First-principles data

intermetallic La5Mg4Cu (P4/mmm, No. 123) by r²SCAN → log moment slope with log volume 3.64, hydrostatic bulk modulus 37.0 GPa
C6H18N2O6P2 (P21/c) by r²SCAN → r2SCAN gap without the coupling 6.34 eV
TaNb3In2C2 (P3m1) by r²SCAN → nearest neighbours (Ta–C) 2.18 Å, nearest neighbours (Nb–C) 2.19 Å, nearest neighbours (Nb–In) 3.03 Å
K2AgNiBr6 (potassium silver nickel bromide) (I4/m, No. 87) by r2SCAN+U+rVV10 → formation energy -1.06 eV/atom
C12H16OSe2 (P-1, No. 2) by r2SCAN+rVV10 → field gradient Vzz (O) -18.6 ×10²¹ V/m², field gradient's asymmetry (O) 0.92, quadrupole coupling size (O) 11.5 MHz, highest NQR line (O) 3.08 MHz
MnO24P6Ta3 (P1, No. 1) by r2SCAN+U → sizes of spin moments (with spin-orbit coupling, Mn) 3.34 μB, net spin moment (with spin-orbit coupling) 4.00 μB per formula unit
intermetallic HfIr4Zn2Sn (P4/mmm, No. 123) by r²SCAN → unscreened plasma energy of free electrons 4.15 eV, least unscreened plasma energy over polarisations 3.65 eV, lowest plasmon 18.98 eV, sunlight absorbed by an opaque piece 45 %, daylight through a 10 nm film 26 %, width of hyperbolic range 0.00 eV
La2ScSn2 (P4/mbm) by r²SCAN → calculated band gap with spin-orbit coupling 0.00 eV
C10H18N8NiO2 (P-1, No. 2) by HSE → calculated least direct gap 3.09 eV, calculated band gap with spin-orbit coupling 2.95 eV
intermetallic Pd3Au8 (C2/m, No. 12) by r²SCAN → interband ε2 (3 eV) 10, interband ε2 (5 eV) 4.9
intermetallic SrMg2In (Cmcm, No. 63) by r²SCAN → width of hyperbolic range 0.00 eV, mean interband ε2 from 800 to 2500 nm 34
K4NaNp3O12 (potassium sodium neptunium oxide) (Im-3m, No. 229) by r²SCAN → bulk modulus 82 GPa
Cl3K7O2 (I4/mmm, No. 139) by HSE → calculated band gap 2.22 eV
MnC6O2N6H8 (C2/m, No. 12) by r2SCAN+rVV10 → mean Bader basin volume (Mn) 9.7 Å³, mean Bader basin volume (C) 8.4 Å³, mean Bader basin volume (O) 15.0 Å³, mean Bader basin volume (N) 19.3 Å³, mean Bader basin volume (H) 5.6 Å³
intermetallic Ni4Pt (Imma, No. 74) by r2SCAN with spin–orbit coupling → orbital moments (spins along b, Pt) 0.111 μB, orbital moments (spins along a, Pt) 0.107 μB
intermetallic HfPtGa (P-62m, No. 189) by r²SCAN → interband ε2 (3 eV) 16, interband ε2 (5 eV) 11